Calculated properties

Within PBEsol+D3(BJ), a two-dimensional crystal of Bi2Sb4Se3Te6 in Cm (1 layer) is found to have an IP of 4.99 eV.